Formula  Space group  System  Method  Remark  Result
Cu (copper)  Fm-3m  ordered substitutional alloy with Te occupying 1/16 of the Cu sites, neutral Cu15Te cell of symmetry Im-3m, in tension along [110], other stresses relaxed  PBEsol  -  tensile stress (true) at 10% extension 3.60 GPa
Ru  P63/mmc  ordered alloy with Mn on 1 of 16 Ru sites, neutral Ru15Mn cell of symmetry P-6m2, in tension along [0001], other stresses relaxed  PBEsol  -  tensile stress (true) at 1% extension 5.68 GPa; tensile stress (true) at 2.5% extension 13.7 GPa; tensile stress (true) at 5% extension 25.5 GPa; tensile stress (true) at 7.5% extension 35.3 GPa; tensile stress (true) at 8.8% extension 38.7 GPa; tensile stress (true) at 10% extension 41.1 GPa
W (tungsten)  Im-3m  ordered substitutional alloy with Si occupying 1/16 of the W sites, neutral W15Si cell of symmetry Pm-3m, in tension along [100], other stresses relaxed  r2SCAN  -  tensile stress (true) at 1% extension 3.82 GPa; tensile stress (true) at 2.5% extension 9.08 GPa; tensile stress (true) at 5% extension 16.5 GPa; tensile stress (true) at 7.5% extension 21.9 GPa; tensile stress (true) at 10% extension 24.7 GPa; tensile stress (true) at 12.5% extension 26.3 GPa
hexagonal Co (cobalt)  P63/mmc  in tension along [10-10], other stresses relaxed  r2SCAN  -  tensile stress (true) at 1% extension 2.04 GPa; tensile stress (true) at 2.5% extension 5.63 GPa; tensile stress (true) at 5% extension 11.1 GPa; tensile stress (true) at 7.5% extension 15.1 GPa; tensile stress (true) at 10% extension 18.0 GPa
NbC  Fm-3m  in tension along [111], other stresses relaxed  PBEsol  past the first instability in r2SCAN  tensile stress (true) at 12.5% extension 49.4 GPa; tensile stress (true) at 15% extension 56.9 GPa; tensile stress (true) at 17.5% extension 63.4 GPa; tensile stress (true) at 20% extension 68.4 GPa; tensile stress (true) at 22.5% extension 71.9 GPa; tensile stress (true) at 25% extension 74.4 GPa
tetragonal NbAl3 (niobium trialuminide)  I4/mmm  D022 structure, under a constant hydrostatic pressure of 4 GPa, in tension along [001], other stresses relaxed, stress and strain counted from the hydrostatic state  PBEsol  -  tensile stress (true) at 15% extension 30.4 GPa